Calculated properties

[r²SCAN] ThB (Cmcm): volume per atom = 20.7 A^3/atom
[r²SCAN] Fe6RhGaN2 (R-3m) (remark: the magnetic order is undecided): magnetic moment per atom = 1.64 μB/atom
[r²SCAN] MgCoC (P4/nmm): magnetic moment per atom = 0.00 μB/atom
[r2SCAN+rVV10] CeScCdH7 (C2/m): volume per atom = 11.4 A^3/atom
[r2SCAN+rVV10] copper antimony ditelluride (R-3m): E_form = -0.01 eV per atom
[r2SCAN+DMFT at 600 K with a fixed double counting] NiPdO3 (Cmmm), double counting: fixed, bands: r2scan, kelvin: 600: relative DMFT spectral weight of the magnetic ions at the poorer gap edge (taken as 0 for no gap or a gap set by a wide band) = 0.00 %
[HSEsol] lithium aluminum selenide (I-42d): volume per atom = 22.7 A^3/atom
[r²SCAN] TaOsB (Pmma): volume per atom = 12.3 A^3/atom
[r2SCAN+U] SrCu2(BO3)2 (I-42m): maximal altermagnetic spin-splitting energy = 0.18 eV, avg. altermagnetic splitting ΔE_avg = 0.044 eV, E(lowest non-altermagnetic order) − E(lowest altermagnetic order) = 0.2 meV per magnetic atom
[r²SCAN] Ca2CrMn2P2O2 (I4/mmm): max. atomic moment = 3.53 μB, μ_0M_s = 0.00 T, energetic preference for ferromagnetism over the lowest-lying alternative ordering = -323 meV per magnetic atom
[r²SCAN] HfNbFe3Al (R3m): E_form = -0.26 eV per atom
[r²SCAN] NiPd6Hg5 (P4/nmm): volume per atom = 16.7 A^3/atom